| Crystal | Symmetry | System | Method | Remark | Result |
|---|---|---|---|---|---|
| La7Ni3 | P6_3mc, No. 186 | r2SCAN structure | HSE06 | - | specific Sharvin conductance, (0001) plane 0.267 ×10¹⁵ S/m²; specific Sharvin conductance, (10-10) plane 0.216 ×10¹⁵ S/m²; specific Sharvin conductance, (11-20) plane 0.221 ×10¹⁵ S/m²; specific Sharvin conductance, (10-11) plane 0.251 ×10¹⁵ S/m² |
| gas-phase dissociative electron attachment e⁻ + iPrCp → C8H10 (SMILES CC(C)C1=CC=C[C]1) + H⁻ | - | parent molecule: isopropylcyclopentadienyl radical | CCSD(T)//ωB97X-D3(BJ) | not checked against measurements | thermochemical threshold at 0 K 4.12 eV |